When trigonal ordered GaP0.5As0.5 (P3m1) (under biaxial strain of +2.4% in the (0001) plane, other dimensions fixed) is calculated with MACE-MPA-0+D3(BJ) (machine-learned potential) (remark: without LO-TO splitting), the highest Γ-point phonon frequency is 322 cm⁻¹.